Calculated properties

Within GLLB-SC, Se (P3121) (+2.4% biaxial strain in the (0001) plane, other dimensions held) is found to have a calculated band gap of 1.05 eV. When unstrained Se (hexagonal, P3121) is measured, the band gap is 1.74 eV (300 K).